Computed values

[OFR2] hexagonal TaCuSi [No. 194]: heat of formation = -0.21 eV/atom
[r²SCAN] C3O2 [Cmce] (remark: doubtful: it includes the strain energy of another functional's geometry): heat of formation = -0.31 eV/atom
[HSE] cubic NaLi3Nb4O12 [No. 229]: heat of formation = -2.57 eV/atom
[r²SCAN] orthorhombic NiPt2AgAl4 [No. 47]: heat of formation = -0.66 eV/atom
[GGA-PBEsol] tetragonal LuMgSn2 [No. 129]: heat of formation = -0.46 eV/atom
[SCAN] Fe6CoNi [P-6m2] (remark: doubtful: it includes the strain energy of another functional's geometry): heat of formation = 0.09 eV/atom
[PET-MAD-S 1.6 (machine-learned potential)] trigonal Pt3TeSSe4 [No. 156] (remark: doubtful: it includes the strain energy of another functional's geometry): heat of formation = -0.43 eV/atom
[DFT-LDA] rhombohedral GaBSb2 [No. 160]: heat of formation = 0.28 eV/atom
[PET-OMat-S (machine-learned potential)] tetragonal La2Ir3CuZn4 [No. 115]: heat of formation = -0.42 eV/atom
[r²SCAN] trigonal Cd5HgS5Te [No. 156]: heat of formation = -0.63 eV/atom
[PET-MAD-S 1.6 (machine-learned potential)] tetragonal K2GeBr4 [No. 139]: heat of formation = -1.48 eV/atom
[PET-OMAD-S (machine-learned potential)] GaAlAs2 [Pmm2]: heat of formation = -0.37 eV/atom